Computed values

According to DFT (r2SCAN), Sc3CrAl3Ge2 (space group P-62m) has an electrons per atom (filled shells, Ge 4s) of 1.3, a band centre from the Fermi level (filled shells, Ge 4s) of -9.25 eV, an electrons per atom (filled shells, Ge 4p) of 3.2 and a band centre from the Fermi level (filled shells, Ge 4p) of -3.23 eV.
At the r2SCAN+rVV10 level, C14H8Cl2N2O (space group P-1) shows a calculated least direct gap of 3.40 eV.
At the DFT (r2SCAN) level, Ca2Co2GeC (space group Immm) shows a states at the Fermi level per eV per atom of its element (Ca 3d) of 0.070, a states at the Fermi level per eV per atom of its element (Co 3d) of 0.27, a states at the Fermi level per eV per atom of its element (Ge 4s) of 0.013, a states at the Fermi level per eV per atom of its element (Ge 4p) of 0.23 and a states at the Fermi level per eV per atom of its element (C 2p) of 0.071.
According to DFT (r2SCAN), Ni4Ge3Te (space group Pmm2) has a states at the Fermi level of 0.62 per eV per atom.
At the r2SCAN+rVV10 level, C14H12N2O5S (space group P21) shows a hole mass (along b) of 1.5 m_e.
At the DFT (r2SCAN) level, PdAu2Ga6 (space group Immm) shows an energy of formation of -0.3 eV/atom.
According to hybrid DFT (HSE06), MnCoAs2 (space group P-3m1) has a calculated band gap of 0.0 eV.
At the DFT (r2SCAN) level, TaVRu2 (space group P4/mmm) shows a mean Bader basin volume (Ta) of 14.2 Å³, a mean Bader basin volume (V) of 8.9 Å³ and a mean Bader basin volume (Ru) of 17.5 Å³.
According to r2SCAN+rVV10, C13H21NO2 (space group P-1) has an energy above hull of 86 meV/atom, a cohesive energy of 4.57 eV/atom and a density of 1.24 g/cm³.
At the DFT (r2SCAN) level, AmTiSbO6 (space group P312) shows an electron mass (in the ab plane) of 6.0 m_e and an electron mass (along c) of 7.2 m_e.
According to DFT (r2SCAN), Sc2HfCo3 (space group P-3m1) has a sizes of spin moments (with spin-orbit coupling, Sc) of 0.31 μB, a sizes of spin moments (with spin-orbit coupling, Hf) of 0.28 μB, a sizes of spin moments (with spin-orbit coupling, Co) of 1.19 μB and a net spin moment (with spin-orbit coupling) of 1.43 μB per formula unit.
At the r2SCAN+rVV10 level, 3R-NbS2 (space group R3m) shows an electron mass (in the ab plane) of 2.1 m_e and an electron mass (along c) of 46 m_e.
At the r2SCAN+rVV10 shifted to the HSE06 gap level, Tl2GeTeO6 (space group R3) shows a refractive index at 589 nm (across c) of 2.17 and a refractive index at 589 nm (along c) of 2.15.
At the DFT (r2SCAN) level, Ca8Ir2Pd (space group Cm) shows a states at the Fermi level of 0.62 per eV per atom.
At the r2SCAN+rVV10 level, C14H28N2O4 (space group P-1) shows a gap slope with pressure of -33.0 meV/GPa, a calculated gap slope with log volume of 0.45 eV, a calculated least direct gap slope with log volume of 0.46 eV and a hydrostatic bulk modulus of 13.7 GPa.
According to r2SCAN+rVV10, Rb3K2CuSb2 (space group R-3m) has an electrons per atom (filled shells, Rb 4p) of 6.0, a band centre from the valence band top (filled shells, Rb 4p) of -12.51 eV, an electrons per atom (filled shells, K 3p) of 6.0, a band centre from the valence band top (filled shells, K 3p) of -14.81 eV, an electrons per atom (filled shells, Cu 3d) of 9.8 and a band centre from the valence band top (filled shells, Cu 3d) of -1.93 eV.
At the r2SCAN+rVV10 level, RbPbPaS4 (space group Imma) shows a field gradient Vzz (Rb) of -2.50 ×10²¹ V/m², a field gradient's asymmetry (Rb) of 0.73, a quadrupole coupling size (Rb) of 8.06 MHz, a highest NQR line (Rb) of 4.37 MHz, a field gradient Vzz (Pb) of 13.1 ×10²¹ V/m² and a field gradient's asymmetry (Pb) of 0.38.
At the DFT (r2SCAN) level, Sr2CuZn4Si3 (space group P-4m2) shows an interband ε2 (0.5 eV) of 27, an interband ε2 (0.75 eV) of 18, an interband ε2 (1 eV) of 20, an interband ε2 (1.25 eV) of 17, an interband ε2 (1.5 eV) of 13 and an interband ε2 (2 eV) of 17.
According to r2SCAN+rVV10, La2AgInTe5 (space group Cmc21) has a field gradient Vzz (Ag) of 4.48 ×10²¹ V/m², a field gradient's asymmetry (Ag) of 0.74, a field gradient Vzz (In) of 7.17 ×10²¹ V/m², a field gradient's asymmetry (In) of 0.72, a quadrupole coupling size (In) of 134 MHz and a highest NQR line (In) of 21.3 MHz.
At the DFT (r2SCAN) level, SrCaB5O9Cl·H2O (space group P1) shows a mean Bader charge (Sr) of 1.70 e, a mean Bader charge (Ca) of 1.67 e, a mean Bader charge (H) of 0.62 e, a mean Bader charge (B) of 2.43 e, a mean Bader charge (O) of -1.60 e and a mean Bader charge (Cl) of -0.80 e.
According to DFT (r2SCAN), Ti2Ru3Al (space group P4/mmm) has a colour CIELAB (L*) of 79, a colour CIELAB (a*) of -1, a colour CIELAB (b*) of -3 and a colour CIELAB (C*) of 3.
According to r2SCAN+rVV10, C15H13ClN4O (space group P-1) has an electron mass (at 15° from a) of 27 m_e and an electron mass (at 15° from c) of 46 m_e.
According to r2SCAN+rVV10, C14H9IN4O2 (space group P2_1) has an electrons per atom (filled shells, N 2p) of 2.8, a band centre from the valence band top (filled shells, N 2p) of -5.66 eV, an electrons per atom (filled shells, I 5p) of 4.9 and a band centre from the valence band top (filled shells, I 5p) of -1.58 eV.
According to r2SCAN+rVV10, KAsSeS (space group Cc) has a volume of 29 Å³/atom.